* GaMe3 adsorbed on Si0.5Ge0.5(100)-(2×1), with one Cl on each dimer atom, coverage 0.82 per nm², reacted: split into GaC2H6Cl (with Cl from the surface, on Cl) and CH3 (on Ge), 1 Ga-C bond opened: HSE06-D3//r2SCAN+rVV10 (remark: not checked against measurements; one random arrangement of the alloy; other products may be lower) reaction energy for chemisorption from the gas, with reaction at the surface (negative = exothermic) -1.36 eV
* atomic O adsorbed on α-cristobalite SiO2(101) with 4.9 NH2 per nm², coverage 0.61 per nm², reacted: NOH2 (with NH2 from the surface, on Si): HSE06-D3//r2SCAN+rVV10 (remark: not checked against measurements; the surface is metastable, as it has a lower form; other products may be lower) reaction energy for chemisorption from the gas, with reaction at the surface (negative = exothermic) -3.08 eV
* WF6/m-HfO2(001) (clean surface), coverage 0.95 per nm², reacted: split into WOF5 (with O from the surface, on Hf) and F (on Hf), 1 W-F bond opened: r2SCAN+rVV10 (remark: not checked against measurements; the surface is metastable, as it has a lower form; other products may be lower) reaction energy for chemisorption from the gas, with reaction at the surface (negative = exothermic) -4.08 eV
* SiH4 on clean β-Ga2O3(010), coverage 0.73 per nm², reacted: split into SiH3 (on O) and H (on Ga), 1 Si-H bond opened: ωB97M-V//r2SCAN+rVV10 (remark: not checked against measurements; the surface is metastable, as it has a lower form; other products may be lower) reaction energy for chemisorption from the gas, with reaction at the surface (negative = exothermic) -2.48 eV
* EtSH adsorbed on fluorinated bixbyite Y2O3(111), with 3.1 bridging F per nm², coverage 0.52 per nm², reacted: split into C2H5S (on Y) and H (on O), 1 S-H bond opened: RPBE-D3//r2SCAN+rVV10 (remark: not checked against measurements; other products may be lower) reaction energy for chemisorption from the gas, with reaction at the surface (negative = exothermic) -1.61 eV
* SiHCl3 on an initially clean, non-crystalline InGaZnO4 surface, coverage 0.86 per nm², reacted: split into SiHCl2 (on O and Zn) and Cl (on Ga), 1 Si-Cl bond opened: ωB97M-V//r2SCAN+rVV10 (remark: not checked against measurements; one small patch, and a learned potential made the glass; other products may be lower) reaction energy for chemisorption from the gas, with reaction at the surface (negative = exothermic) -3.17 eV
* HfBr4 adsorbed on amorphous Si3N4 with 4.3 NH2 and 4.3 NH per nm², coverage 0.86 per nm², reacted: split into HfBr3 (on N) and Br (on Si), 1 Br-Hf bond opened: rev-vdW-DF2//r2SCAN+rVV10 (remark: not checked against measurements; one small patch, and a learned potential made the glass; the surface is metastable, as it has a lower form; other products may be lower) reaction energy for chemisorption from the gas, with reaction at the surface (negative = exothermic) -2.10 eV
* O2 adsorbed on TiN(111), with a full layer of O in the places of the next N, and H on one O in three, coverage 1.08 per nm², reacted: O2H (with H from the surface, on Ti): rev-vdW-DF2 (remark: not checked against measurements; an idealized termination; other products may be lower) reaction energy for chemisorption from the gas, with reaction at the surface (negative = exothermic) -2.48 eV
* NO adsorbed on Si(100)-(2×1) with one OH and one H per dimer, all OH on the same side of the row, coverage 0.85 per nm², reacted: its N on 2 Si, its O on 1 Si, inserted into a surface bond, and in the surface 2 Si-Si bonds opened: HSE06-D3//r2SCAN+rVV10 (remark: not checked against measurements; other products may be lower) reaction energy for chemisorption from the gas, with reaction at the surface (negative = exothermic) -1.57 eV
* HCl on the fluorinated (111) surface of bixbyite In2O3 carrying 10.1 F atoms per nm², coverage 0.56 per nm², reacted: split into Cl (on In) and H (on F), 1 Cl-H bond opened: ωB97M-V//r2SCAN+rVV10 (remark: not checked against measurements; one of several forms of this termination; other products may be lower) reaction energy for chemisorption from the gas, with reaction at the surface (negative = exothermic) -1.12 eV
* ZrCl4 adsorbed on bare rutile TiO2(110), coverage 0.87 per nm², reacted: split into ZrCl3 (on O and Ti) and Cl (on Ti), 1 Zr-Cl bond opened: HSE06-D3//r2SCAN+rVV10 (remark: not checked against measurements; depends on the slab's thickness; other products may be lower) reaction energy for chemisorption from the gas, with reaction at the surface (negative = exothermic) -3.46 eV
* CF2 adsorbed on bare θ-TaN(0001), ending in Ta, coverage 1.12 per nm², reacted: split into CF (on Ta) and F (on Ta), 1 C-F bond opened: rev-vdW-DF2 (remark: the same calculation in r2SCAN+rVV10 missed its lab check; the surface is metastable, as it has a lower form; other products may be lower) reaction energy for chemisorption from the gas, with reaction at the surface (negative = exothermic) -6.07 eV
* InCl3 on clean Mo(110), coverage 0.89 per nm², reacted: split into In (on Mo) and 3 × Cl (on Mo), 3 In-Cl bonds opened: vdW-DF2 (remark: the same calculation in r2SCAN+rVV10 missed its lab check; counts from the monomer, though the vapour can be largely dimers) reaction energy for chemisorption from the gas, with reaction at the surface (negative = exothermic) -5.04 eV
* hexafluorobutadiene adsorbed on bare AlN(10-10), coverage 1.08 per nm², reacted: split into 3 × F (on Al) and C4F3 (on Al and N), 3 C-F bonds opened: r2SCAN+rVV10 (remark: not checked against measurements; other products may be lower) reaction energy for chemisorption from the gas, with reaction at the surface (negative = exothermic) -9.69 eV
* InMe3 adsorbed on hydroxylated wurtzite ZnO(0001), with 5.6 bridging OH per nm², coverage 0.92 per nm², reacted: split into InC2H6 (on O) and CH3 (on Zn), 1 In-C bond opened: RPBE-D3//r2SCAN+rVV10 (remark: not checked against measurements; the slab has an unscreened polarization field; other products may be lower) reaction energy for chemisorption from the gas, with reaction at the surface (negative = exothermic) -2.34 eV
* MeCHO adsorbed on Ru(0001), with a full layer of H in fcc hollows, coverage 0.99 per nm², reacted: C2H5O (with H from the surface, on Ru): r2SCAN+rVV10 (remark: not checked against measurements; other products may be lower) reaction energy for chemisorption from the gas, with reaction at the surface (negative = exothermic) -1.09 eV
* PH3 on clean Ti(0001), coverage 0.84 per nm², reacted: split into P (on Ti) and 3 × H (on Ti), 3 P-H bonds opened: vdW-DF2 (remark: the same calculation in r2SCAN+rVV10 missed its lab check) reaction energy for chemisorption from the gas, with reaction at the surface (negative = exothermic) -5.04 eV
* hexafluoroacetylacetone (enol) adsorbed on bare α-Al2O3(0001), coverage 0.73 per nm², reacted: split into C5HO2F6 (on Al) and H (on O), 1 O-H bond opened: rev-vdW-DF2//r2SCAN+rVV10 (remark: not checked against measurements; other products may be lower) reaction energy for chemisorption from the gas, with reaction at the surface (negative = exothermic) -2.71 eV
* SiH3(NMe2) adsorbed on bare Ir(111), coverage 0.98 per nm², reacted: split into SiC2H6N (on Ir) and 3 × H (on Ir), 3 Si-H bonds opened: r2SCAN+rVV10 (remark: this method missed its lab check) reaction energy for chemisorption from the gas, with reaction at the surface (negative = exothermic) -4.20 eV